## In3Ga2BSb6 in P3m1, trigonal
rMS-RPBEl results
ΔHf: 0.10 eV per atom

## BaScTe2F in P4/mmm, tetragonal
LDA results
ΔHf: -2.22 eV per atom

## SnGe2SSe5 in Cm, monoclinic
LDA results
remark: doubtful: it includes the strain energy of another functional's geometry
ΔHf: -0.22 eV per atom

## Sr4Sb2S in I4/mmm, tetragonal
PET-MAD-S 1.6 (machine-learned potential) results
ΔHf: -1.52 eV per atom

## Mo2SSe3 in P1, triclinic
r2SCAN+rVV10 results
ΔHf: -0.69 eV per atom

## Hf4TlGaN2 in P-6m2, hexagonal
PET-OMat-S (machine-learned potential) results
ΔHf: -1.04 eV per atom

## Au9ZnGa2 in P4/mmm, tetragonal
r2SCAN results
remark: doubtful: it includes the strain energy of another functional's geometry
ΔHf: -0.05 eV per atom

## Nb2Te9 in C2/c
r2SCAN+D3(BJ) results
ΔHf: -0.32 eV per atom

## ZrSn in Cmcm, orthorhombic
TM results
remark: doubtful: it includes the strain energy of another functional's geometry
ΔHf: -0.61 eV per atom

## Ag4Ru5 in I4/mmm
r2SCAN results
ΔHf: 0.20 eV per atom

## CSe2 in P-3m1, trigonal
HSE06 results
remark: doubtful: it includes the strain energy of another functional's geometry
ΔHf: 1.60 eV per atom

## InAl3As2Sb2 in P3m1, trigonal
PET-MAD-S 1.6 (machine-learned potential) results
ΔHf: -0.34 eV per atom

## Nb3TiGe2Sn2 in P3m1
r2SCAN+SOC results
ΔHf: -0.22 eV per atom

## WSn2 in Fddd
SevenNet-0 (machine-learned potential) results
ΔHf: 0.21 eV per atom

## YbCu2 in Fd-3m, cubic
PET-OMat-S (machine-learned potential) results
ΔHf: -0.26 eV per atom

## Mn2Ta2CSi2 in I4/mmm, tetragonal
PET-OMat-S (machine-learned potential) results
ΔHf: -0.39 eV per atom

## GaAlSe2 in I4/mcm, tetragonal
PBEsol results
ΔHf: -0.58 eV per atom

## BaHgIn in P63/mmc
r2SCAN results
ΔHf: -0.57 eV per atom

## BaSnAs in P2_1/m, monoclinic
AM05 results
remark: doubtful: it includes the strain energy of another functional's geometry
ΔHf: -0.69 eV per atom

## Ba3CaGe2O8 in P-3m1, trigonal
MS2 results
remark: doubtful: it includes the strain energy of another functional's geometry
ΔHf: -2.55 eV per atom

## BaNbP2 in R-3m
r2SCAN results
ΔHf: -0.94 eV per atom

## C5H4N2O3Te2 in P-1, triclinic
rVV10 results
remark: doubtful: the cell isn't fully relaxed
ΔHf: -0.29 eV per atom

## VPd2Au in P4/mmm
HSE06 results
ΔHf: -0.22 eV per atom

## In4Al3P4As3 in R3m, rhombohedral
PBEsol results
ΔHf: -0.31 eV per atom